DFT results

initially bare GaAs(110), after adsorbing 2.2 HCl per nm², removal of one surface atom as GaCl(g), 1.35 nm² cell; r2SCAN+rVV10 (remark: not checked against measurements; an upper bound); removal energy (at the easiest site found, with any ligands taken from the surface) 3.02 eV
initially bare Si0.5Ge0.5(100)-p(2×2) with buckled dimers after adsorption of 8.2 Cl per nm², removal of one surface atom as SiCl4(g), 1.23 nm² slab cell; r2SCAN+rVV10 (remark: not checked against measurements; a rebuilt layer, which a real surface needn't reach; an upper bound; one random arrangement of the alloy); removal energy (at the easiest site found, with any ligands taken from the surface) 2.46 eV
initially bare Si(111), with adatoms and rest atoms (2×2), after adsorbing 7.8 HF per nm², removal of one surface atom as SiF3(g), 1.53 nm² cell; rev-vdW-DF2//r2SCAN+rVV10 (remark: not checked against measurements; a rebuilt layer, which a real surface needn't reach; an upper bound); removal energy (at the easiest site found, with any ligands taken from the surface) 2.82 eV
Rh(100) + 10.5 F/nm² (adsorbed on the bare surface), removal of one surface atom as RhF3(g), 1.15 nm² slab cell; rev-vdW-DF2//r2SCAN+rVV10 (remark: not checked against measurements; an upper bound); removal energy (at the easiest site found, with any ligands taken from the surface) 4.24 eV
Cl-terminated Ge(100)-(2×1), one Cl per dimer atom, after substituting F for 6.3 Cl per nm², removal of one surface atom as GeF(g), 1.28 nm² slab cell; HSE06//r2SCAN+rVV10 (remark: not checked against measurements; an upper bound); removal energy (at the easiest site found, with any ligands taken from the surface) 4.21 eV
initially bare monoclinic ZrO2(-111), after adsorbing 10.5 HBr per nm², removal of one surface atom as H2O(g), 1.33 nm² cell; rev-vdW-DF2//r2SCAN+rVV10 (remark: not checked against measurements; a rebuilt layer, which a real surface needn't reach; an upper bound); removal energy (at the easiest site found, with any ligands taken from the surface) 0.53 eV
initially bare 4H-SiC(11-20), after adsorbing 7.5 HBr per nm², removal of one surface atom as SiBr(g), 1.07 nm² cell; rev-vdW-DF2//r2SCAN+rVV10 (remark: not checked against measurements; an upper bound); removal energy (at the easiest site found, with any ligands taken from the surface) 7.67 eV
O-substituted ZrN(100) (4.8 N per nm² replaced, starting from the bare surface), removal of one surface atom as NO(g), 0.84 nm² slab cell; RPBE//r2SCAN+rVV10 (remark: not checked against measurements; an upper bound); removal energy (at the easiest site found, with any ligands taken from the surface) 9.26 eV
AlN(0001) (0.75 ML NH2 and 0.25 ML NH3 filling the Al top sites) + 2.0 HCl adsorbed per nm², removal of one surface atom as NH3(g), 1.00 nm² slab cell; HSE06//r2SCAN+rVV10 (remark: not checked against measurements; a rebuilt layer, which a real surface needn't reach; an upper bound; the polar slab has an unscreened field); removal energy (at the easiest site found, with any ligands taken from the surface) 0.54 eV
GaN(10-10) whose top Ga and N atoms carry one OH and one H respectively, after adsorbing 8.1 HF per nm², removal of one surface atom as NH3(g), 0.99 nm² slab cell; HSE06//r2SCAN+rVV10 (remark: not checked against measurements; a rebuilt layer, which a real surface needn't reach; an upper bound); removal energy (at the easiest site found, with any ligands taken from the surface) 1.26 eV
initially bare amorphous Al2O3, after adsorbing 5.4 HCl per nm², removal of one surface atom as H2O(g), 1.11 nm² cell; rev-vdW-DF2//r2SCAN+rVV10 (remark: not checked against measurements; a rebuilt layer, which a real surface needn't reach; an upper bound; one patch of a glass that a learned potential made); removal energy (at the easiest site found, with any ligands taken from the surface) 1.42 eV
initially uncovered monoclinic-phase WO3 (001) facet following adsorption of 1.8 HCl per square nanometre, removal of one surface atom as H2O(g), 1.08 nm² slab cell; HSE06//r2SCAN+rVV10 (remark: not checked against measurements; an upper bound); removal energy (at the easiest site found, with any ligands taken from the surface) 0.99 eV
initially bare Cu2O(111), after adsorbing 0.8 HBr per nm², removal of one surface atom as CuBr(g), 1.24 nm² cell; RPBE//r2SCAN+rVV10 (remark: not checked against measurements; a rebuilt layer, which a real surface needn't reach; an upper bound; its electronic state is in doubt); removal energy (at the easiest site found, with any ligands taken from the surface) 2.13 eV
W(110) precovered with 0.5 ML O in threefold hollow sites (2×1), with 3.5 F/nm² then adsorbed, removal of one surface atom as W(g), 1.13 nm² slab cell; RPBE//r2SCAN+rVV10 (remark: not checked against measurements; an upper bound); removal energy (at the easiest site found, with any ligands taken from the surface) 8.36 eV
initially bare Au(100), after adsorbing 17.8 Cl per nm², removal of one surface atom as AuCl2(g), 1.34 nm² cell; r2SCAN+rVV10 (remark: not checked against measurements; a lower structure may exist; a rebuilt layer, which a real surface needn't reach; an upper bound); removal energy (at the easiest site found, with any ligands taken from the surface) 1.76 eV